When a HfNi2Si2 contact to Si (001) is calculated with r²SCAN with HSE06 band edges (remark: this method failed its lab check), the electron barrier is 0.53 eV and the hole barrier is 0.59 eV. We ran r²SCAN with HSE06's opening on amorphous SiO2/largely crystalline HfO2 with an oxide layer of 75% Ti and 25% Ge (remark: a learned potential made the glass) and found that its theoretical slab gap is 4.335 eV. We ran r²SCAN with HSE06 band edges on an ErBi contact to AlGaN2 (0001) (remark: this method failed its lab check; 4f levels left out) and found that its electron barrier is 1.33 eV and its hole barrier is 2.85 eV. We ran r²SCAN+rVV10 on rhombohedral SrSn2As2 (0001) on a tetragonal Ta2B (101) substrate and found that its work of separation is 2.09 J/m², its shortest distance across is 2.27 Å and its contact potential is 0.14 eV. We ran a dielectric-dependent hybrid + SOC on a CaZrO3/LaAl0.25Sc0.75O3 heterostructure, coherently strained to (001)-oriented BaTiO3 (remark: this method failed a lab check: barrier for electrons) and found that its electron barrier from the first layer into the second is 0.642 eV. When rhombohedral RbSmSe2 (11-20) on a tetragonal PtS (112) substrate is calculated with r²SCAN+rVV10, the work of separation is 0.97 J/m², the shortest distance across is 2.50 Å and the interface dipole is -1.55 eV. We ran r²SCAN+rVV10 on B2 SmRh (100) on a mullite-type Bi2Al4O9 (001) substrate (remark: this method failed a lab check: work of separation) and found that its work of separation is 3.76 J/m². When an Al contact to 6H-SiC (000-1) is calculated with r2SCAN meta-GGA, the interface energy is 1.51 J/m². We ran r²SCAN+rVV10 on Pm-3m LaAlO3(110) on P-3m1 La2O3(0001) and found that its work of separation is 1.58 J/m², its shortest distance across is 1.84 Å and its interface dipole is 1.11 eV. When monoclinic ZrS3 (001) on a rhombohedral AlF3 (01-12) substrate is calculated with r²SCAN+rVV10, the work of separation is 0.17 J/m², the shortest distance across is 2.95 Å and the interface dipole is 0.05 eV. When I-4 Ni3P(110) on Pbca PdSe2(001) is calculated with r²SCAN+rVV10 with HSE06 band edges (remark: this method failed a lab check: a barrier's change between two metals on one substrate), the hole barrier is 0.35 eV. When orthorhombic PdS2 (001) on an orthorhombic perovskite YScO3 (100) substrate is calculated with r²SCAN+rVV10, the work of separation is 0.47 J/m², the shortest distance across is 2.62 Å and the interface dipole is -0.05 eV. We ran r²SCAN+rVV10 on orthorhombic Si2N2O (110) on a body-centered cubic Mo (100) substrate (remark: this method missed its lab check) and found that its static permittivity of the film along the normal is 5.94. When B2 PrCd (100) on a tetragonal SrO2 (001) substrate is calculated with r²SCAN+rVV10, the shortest distance across is 2.38 Å and the interface dipole is 1.19 eV. When cubic BP (110) on a trigonal CaMg2Bi2 (0001) substrate is calculated with r²SCAN+rVV10, the work of separation is 0.69 J/m², the shortest distance across is 2.29 Å and the interface dipole is 1.82 eV. We ran r2SCAN meta-GGA on YPt3 on InGaAs2(001) and found that its interface energy is 0.32 J/m².